DFT results

Ti-Co-Mo-Al compound TiCoMoAl (space group F-43m)
functional: DFT-PBE
wavenumber of the lowest-lying optical phonon at the Brillouin zone centre (negative if imaginary): 138.3 1/cm

MgCuBiBr (space group P4/mmm)
functional: PET-OMat-S (machine-learned potential)
wavenumber of the lowest-lying optical phonon at the Brillouin zone centre (negative if imaginary): -62.94 1/cm

Mg$_2$PBr (space group P3m1), -2.4% isotropic strain within the (0001) plane
functional: SevenNet-l3i5 (machine-learned potential)
wavenumber of the lowest-lying optical phonon at the Brillouin zone centre (negative if imaginary): 73.28 1/cm

AuCu3-type lanthanum tristannide
functional: MACE-MPA-0 (machine-learned potential)
wavenumber of the lowest-lying optical phonon at the Brillouin zone centre (negative if imaginary): 33.73 1/cm

BaPbHf2O6 (space group Pmm2)
functional: MACE-MPA-0+D3(BJ) (machine-learned potential)
wavenumber of the lowest-lying optical phonon at the Brillouin zone centre (negative if imaginary): 28.24 1/cm

Hf$_2$CSi (space group R-3m)
functional: DFT-PBE
wavenumber of the lowest-lying optical phonon at the Brillouin zone centre (negative if imaginary): 112.8 1/cm

In$_2$Ga$_2$SSe$_3$ (space group P3m1), under uniaxial strain of -3% in the [11-20] direction
functional: SevenNet-0+D3(BJ) (machine-learned potential)
wavenumber of the lowest-lying optical phonon at the Brillouin zone centre (negative if imaginary): 15.29 1/cm

PbCuHfO$_4$ (lead copper hafnium oxide) (space group I4mm)
functional: MACE-MPA-0 (machine-learned potential)
wavenumber of the lowest-lying optical phonon at the Brillouin zone centre (negative if imaginary): 47.46 1/cm